Calculated properties

[PET-OMAD-S (machine-learned potential)] GeSi5 [Imm2]: mean κ_lat (T = 300 K) = 45.73 W m⁻¹ K⁻¹, average κL at 300 K (isotopically pure) = 49.52 W m⁻¹ K⁻¹